| compound | symmetry | functional | result |
|---|---|---|---|
| orthorhombic Mn$_2$Co intermetallic | Pnma, #62 | r²SCAN | elastic stiffness constant C$_{11}$ 266 GPa; elastic stiffness constant C$_{12}$ 31.4 GPa; elastic stiffness constant C$_{13}$ 29.5 GPa; elastic stiffness constant C$_{22}$ 213 GPa; elastic stiffness constant C$_{23}$ 73.9 GPa; elastic stiffness constant C$_{33}$ 249 GPa |
| triclinic B$_7$H$_8$O$_{16}$Sm | P$\bar{1}$, #2 | r2SCAN+rVV10 | elastic stiffness constant C$_{45}$ -0.5 GPa; elastic stiffness constant C$_{46}$ 3.7 GPa; elastic stiffness constant C$_{56}$ 4.8 GPa |